Ga₅IrTi (P4/mmm, tetragonal); r2SCAN; mass density: 8.641 g/cm3; mean nearest-neighbor separation: 2.591 Å; lattice parameter a: 4.164 Å; c: 6.524 Å; Ti-site bond length averaged over the 14 nearest neighbours: 2.902 Å